DFT results

Crystal; Space group; Theory; Excess enthalpy over a mechanical mixture of P4mm CsNaMg2P2 and P4mm CsNaMg2As2 [meV atom⁻¹]
Cs2Na2Mg4As3P; I4mm, No. 107; DFT (LDA); 5.256